{"compound": "alpha-quartz SiO2", "space_group": "P3221, no. 154", "system": "Nb_{Si} defect, charge -1, spin 1, about C2 symmetry, nucleus: O with 2 Si at 1.61 to 1.62 Å, 3.53 Å from the atom with the most spin, mean of 2 alike", "method": "r2SCAN on HSE06 geometries", "quadrupolar coupling constant χ of oxygen-17 [MHz]": -5.32, "net spin within the atom's Voronoi cell [electrons]": 0.003}